Simulation summary

compound; case; functional; remark; log10[uptake rate on W(110) / uptake rate on Si₃N₄] at 150 °C; log10[uptake rate on W(110) / uptake rate on Si₃N₄] at 250 °C; log10[uptake rate on W(110) / uptake rate on Si₃N₄] at 350 °C
bare W(110) versus amorphous Si₃N₄ with 4.3 NH₂ and 4.3 NH per nm²; initial uptake of SiH3(NSi2H6) with no inhibitor, precursor supplied at 10 Pa; transition-state theory on rev-vdW-DF2//r2SCAN+rVV10 (no better than guessing on published processes); "this method missed its lab check on sticking probabilities; first steps on ideal surfaces, not a film's selectivity; one patch of a glass that a learned potential made; the slab has a lower form; this approach missed its lab check on selectivity; uptake on Si3N4 may be too low; uptake on W(110) may be too high"; 9.9; 9.0; 8.4